DFT results

Calculations on columbite O₂Ti (ion: O, by: vacancy, directions: 1) with a learned potential (on structures that it relaxed and DFT didn't) yield a migration barrier for O by vacancies along the easiest path, by a learned potential of 1.24 eV.